Calculated properties

## wz-AlN:Ga,Gd with 4.17% Ga and 4.17% Gd as percentages of all cation sites, stress-free, single Al44Ga2Gd2N48 special quasirandom structure, collective polarization reversal through the hexagonal-BN-like intermediate
r2SCAN+rVV10 results
remark: 4f levels left out
volume per cation site (TS): 20.26 Å³
lattice parameter ratio c/a of the transition-state structure: 1.286
computed energy band gap (at the transition state): 3.45 eV

## ordered Hf0.5Zr0.5O2 (Pc), Sc_Hf-Ta_Hf complex, polar orthorhombic phase, Hf and Zr in alternate (001) planes, charge -1, spin 1/2, about C1 symmetry, nucleus: Zr with 7 O at 2.04 to 2.26 Å, 3.44 Å from the atom with the most spin
DD-PBE0 on HSE06 geometries results
remark: hardly checked against measurements for such a metal; the isotropic part lacks core polarization
b(⁹¹Zr) (axial hf coupling, A∥ = a + 2b): -0.50 MHz

## the reaction Co(acac)* → Co* + acac* on Co/Si-terminated CoSi2(110), acac: acetylacetonate
r2SCAN+rVV10//rev-vdW-DF2 results
remark: the same calculation in rev-vdW-DF2 missed its lab check; the barrier may be too low, as DFT didn't follow the whole path
energy barrier for the surface reaction from the adsorbed initial state: 0.72 eV

## borosilicate glass (BSG) with 4 B atoms per 15 Si atoms (Si30B8O72 cell), one HF molecule, at one cell's bottleneck, in a ring of 8 Si and 8 O atoms, centred 2.22 Å from the nearest atom of the undisturbed glass, closest contact H to O 1.70 Å
transition-state theory on r2SCAN+rVV10 results
remark: not checked against measurements; the glass is a bond-switching model; may hold only below about 10^3 Pa; uncertain by an order of magnitude or more; a real film may be far more permeable
log10 of that cell's dilute-gas permeability in mol/(m s Pa) at 25 °C: -15.0

## NbSi2 (P6222), Al on Nb's site
DFT (r2SCAN) results
Al Bader charge: 2.00 e
magnetic moment on the Al atom: 0 μ_B
relaxation volume ΔV_rel: -0.6 Å³
closest Al-Si contact: 2.61 Å
closest Al-Nb contact: 3.23 Å

## reactant complex (RC) for the abstraction SiH3N(CH3)2(g) + Br(g) → SiH2N(CH3)2(g) + HBr(g), doublet state
ωB97X-D3(BJ) results
length of the Si–H bond that is cleaved in the reaction: 1.48 Å
Mayer bond order of the reaction's scissile Si–H bond: 0.96
d(Br–H) for the bond formed by the reaction: 3.27 Å
MBO(Br–H) for the bond formed during the reaction: 0.00

## quartz-type GeO2, F_O-F_O complex, charge -1, spin 1/2, about C1 symmetry, nucleus: O with 2 Ge at 1.72 to 1.82 Å, 4.06 Å from the atom with the most spin
hybrid DFT (HSE06) results
remark: this charge is never the stable one
integrated p spin density inside the atomic PAW sphere: 0.057 electrons

## dissociation of adsorbed CHCF2 into adsorbed CCF2 and H on Ir(100)
harmonic transition-state theory on r2SCAN+rVV10//rev-vdW-DF2 results
remark: the same calculation in rev-vdW-DF2 missed its lab check on barriers; the saddle has no imaginary mode on a rigid slab
decadic logarithm of the forward rate coefficient in s⁻¹ at 200 °C: 6.3
decadic logarithm of the forward rate coefficient in s⁻¹ at 300 °C: 7.5
decadic logarithm of the forward rate coefficient in s⁻¹ at 400 °C: 8.4
log₁₀(k_−1/s⁻¹), reverse step, per site with θ = 1 for each reacting adsorbate, T = 300 °C: 2.8